DFT results

WSi15C16 (I-43m) was studied in HSE06 hybrid DFT, where its computed E_g equals 0.60 eV. Na4UMo4O16 (I4_1/a) was studied in HSE06 hybrid DFT, where its computed E_g equals 2.97 eV. TlMg8Sb7F40 (P1) (no spin) was studied in r2SCAN meta-GGA, where its computed E_g equals 2.60 eV. Within HSE06 hybrid DFT, Cs3AuGe4 (Pmmn) is found to have a computed E_g of 1.34 eV. Within HSE06 hybrid DFT, ZnSnAsP (I212121) is found to have a computed E_g of 1.20 eV. Within G0W0 with spin-orbit coupling, W3MoSe8 (P-6m2) is found to have a computed E_g of 1.30 eV. Within G0W0 with spin-orbit coupling, ZrMo2O8 (C2/c) is found to have a computed E_g of 4.79 eV. ramsdellite TiO2 (no spin) was studied in r²SCAN+U, where its computed E_g equals 3.05 eV. Measurements on TiO2 (TiO2(B)) find a band gap of 3.0 eV (n-type). Within HSE06 hybrid DFT, ZrSn(BO3)2 (R-3) is found to have a computed E_g of 4.63 eV. Within r²SCANh, Ag16BiCu8P7S32 (I-4) is found to have a computed E_g of 1.11 eV. Within HSE06 hybrid DFT, PdN6O14 (P2_1/c) is found to have a computed E_g of 2.08 eV. Within HSE06 hybrid DFT, Sn2Ge2O7 (P-1) is found to have a computed E_g of 3.09 eV.